DFT results

compound & system & theory & remark & result \\
\hline
a-SiO2 slab with 4.1 surface OH per nm² & reaction [CHO2]* + MoO2Cl2 → Cl* + [CHO2]MoO2Cl at a full inhibitor layer of HCOOH (bound by HCOOH + OH* → CHO2* + H2O; 4.1 per nm²), less one molecule per cell,, in-plane cell area 1.45 nm² & r²SCAN+rVV10 & not checked against measurements; one patch of a glass that a learned potential made; the slab has a lower form & ETS relative to the separated reactants 0.59 eV; reaction barrier from the adsorbed state 1.63 eV; ΔEr for forming the adsorbed products from the non-interacting reactants -0.23 eV; reaction energy between isolated reactants and isolated products 0.40 eV \\
clean (0001) surface of ruthenium & reaction [C2F3O2]* + HfCp(NMe2)3 → NMe2* + [C2F3O2]Hf(C5H5)(NMe2)2* (HfCp(NMe2)3 = (cyclopentadienyl)tris(dimethylamido)hafnium) at a full inhibitor layer of CF3COOH (bound by CF3COOH → C2O2F3* + ½ H2; 6.3 per nm²), in-plane cell area 1.57 nm² & optB88-vdW//r²SCAN+rVV10 & not checked against measurements; a surface atom is drawn up, over an unknown barrier; from a constrained structure, not a true saddle; its electronic state is in doubt & ETS relative to the separated reactants 7.15 eV \\
amorphous Si3N4, surface groups: 4.3 NH2/nm² + 4.3 NH/nm² & reaction N-H* + HfCp2Me2 → N-Hf(C5H5)2Me* + CH4 (HfCp2Me2 = bis(cyclopentadienyl)dimethylhafnium) at a full inhibitor layer of acetic acid (bound by AcOH + NH2* → C2H3O2* + NH3; 4.3 per nm²), in-plane cell area 1.16 nm² & ωB97M-V//r²SCAN+rVV10 & not checked against measurements; from a constrained structure, not a true saddle; its edge-sharing tetrahedra may be unusually reactive; one patch of a glass that a learned potential made; the slab has a lower form & ETS relative to the separated reactants 0.84 eV; reaction barrier from the adsorbed state 1.84 eV; transition-state destabilization by the inhibitor (positive if raised), inhibited minus uninhibited surface at their respective best sites 0.70 eV \\
a-HfO2 slab with 6.7 surface OH per nm² & reaction O-H* + HfCp(NMe2)3 → O-Hf(C5H5)(NMe2)2* + HNMe2 (HfCp(NMe2)3 = (cyclopentadienyl)tris(dimethylamido)hafnium) at a full inhibitor layer of pyrrole (bound by pyrrole + OH* → C4H4N* + H2O; 3.3 per nm²), less one molecule per cell,, in-plane cell area 1.19 nm² & HSE06-D3(BJ)//r²SCAN+rVV10 & not checked against measurements; an unconfirmed saddle; one patch of a glass that a learned potential made & ETS relative to the separated reactants -0.05 eV; reaction barrier from the adsorbed state 1.55 eV; transition-state destabilization by the inhibitor (positive if raised), inhibited minus uninhibited surface at their respective best sites 1.70 eV \\
clean (110) surface of tungsten & reaction Ru(PhEt)(Et-chd) → C16H21Ru* + H* (by C-H scission; Ru(PhEt)(Et-chd) = (1-ethyl-1,4-cyclohexadiene)(ethylbenzene)ruthenium), in-plane cell area 1.13 nm² & optB88-vdW//r²SCAN+rVV10 & r2SCAN+rVV10 missed its lab check on barriers; crowded by its periodic images & ETS relative to the separated reactants -4.30 eV \\
a-Al2O3 slab with 7.2 surface OH per nm² & reaction [C2H3O2]* + AlMe2(OiPr) → Me* + [C2H3O2]AlMe(OiPr)* (AlMe2(OiPr) = isopropoxodimethylaluminium) at a full inhibitor layer of acetic acid (bound by AcOH + OH* → C2H3O2* + H2O; 5.4 per nm²), in-plane cell area 1.11 nm² & rev-vdW-DF2//r²SCAN+rVV10 & not checked against measurements; one patch of a glass that a learned potential made; the reference layer relaxed to a lower form; the slab has a lower form & ETS relative to the separated reactants 1.11 eV; reaction barrier from the adsorbed state 2.39 eV; ΔEr for forming the adsorbed products from the non-interacting reactants 0.49 eV \\